Simulation summary

formula	system	theory	remark	initial-state O 1s binding-energy shift (relative to its element's mean in the defect-free film) [eV]	initial-state O 1s binding-energy shift (relative to the same atom without the defect) [eV]
amorphous InGaZnO4	O atom (bonded to 1 In, 1 Ga and 1 Zn; to 2 In and 1 Ga without the defect; 1.79 Å from the defect) at an O vacancy (charge +2; the missing O was bonded to 2 Ga and 1 Zn; nearest metals Zn at 1.9 Å, Ga at 2.1 Å, Ga at 2.7 Å, In at 3.6 Å and Ga at 3.8 Å)	r2SCAN	not checked against measurements; a learned potential made the glass; includes a lasting rearrangement of the glass; without the cell's charged background, about 0.2 eV higher per unit of positive charge; with the core hole its sign may differ	0.27	0.39